Calculated properties

transition-state theory on r²SCAN+rVV10 run on bare Ru(0001), MoCl5 adsorbed on a full inhibitor layer of (dimethylamino)trimethylsilane (bound by SiMe3(NMe2) → SiC5H14N* + ½ H2; 1.9 per nm²), less one molecule per cell,, 1.57 nm² cell (remark: not checked against measurements; with estimated vibrations) finished: Arrhenius E_des for intact molecular desorption at 400 °C = 6.06 eV, log10 of the desorption prefactor of the molecularly adsorbed species in s⁻¹ at 400 °C = 18.6, log10 of the molecular desorption rate constant in s⁻¹ at 250 °C = -39.8, log10 of the molecular desorption rate constant in s⁻¹ at 400 °C = -26.8, log10 of the molecular desorption rate constant in s⁻¹ at 550 °C = -18.5
scalar-relativistic PBE0 run on an isolated pair of neutral Sb and Te atoms, lowest electronic state found, relative to the separate atoms (remark: not checked against measurements) finished: interaction energy ΔE_int at 0.35 Å = 9636.3 eV, interaction energy ΔE_int at 0.4 Å = 6749.9 eV, interaction energy ΔE_int at 0.45 Å = 4895.5 eV, interaction energy ΔE_int at 0.5 Å = 3626.8 eV, interaction energy ΔE_int at 0.6 Å = 2050.6 eV, interaction energy ΔE_int at 0.7 Å = 1207.4 eV
LAK on r²SCAN geometries run on a-InGaZnO4 model prepared by cooling at 3 K/ps, O atom (bonded to 1 In and 2 Ga; to 1 In, 1 Ga and 2 Zn without the defect; 2.53 Å from the defect) at interstitial H (charge -1; as a hydroxyl; nearest metals Ga at 2.4 Å, In at 2.4 Å, Zn at 2.4 Å, In at 2.7 Å and Ga at 3.4 Å) (remark: such values missed their lab check; a learned potential made the glass; metals trap two of the electrons, and in HSE06 such forms are almost never as stable as charge +1; includes a lasting rearrangement of the glass) finished: ¹⁷O C_Q = 4.89 MHz
transition-state theory on ωB97M-V//r²SCAN+rVV10 run on a-SiO2 with a surface OH coverage of 4.1 per nm², reaction C5H9O2* + H2 → tBuCOOH + H* at a full inhibitor layer of pivalic acid (bound by tBuCOOH + OH* → C5H9O2* + H2O; 2.8 per nm²), 10 Pa gas pressure, 1.45 nm² cell (remark: r2SCAN+rVV10 missed its lab check on layers' densities and losses; one patch of a glass that a learned potential made; the slab has a lower form) finished: Arrhenius activation energy at 250 °C, relative to the adsorbed state = 2.07 eV, log10 of the first-order rate constant for reaction of the adsorbed species, in s⁻¹, at 250 °C = -10.1, common logarithm of the rate coefficient for the reverse process (per second) at 250 °C = -0.1, log10 k in s⁻¹ for the product desorption step at 250 °C = 12.7, base-10 logarithm of the reactive sticking coefficient, 250 °C = -22.4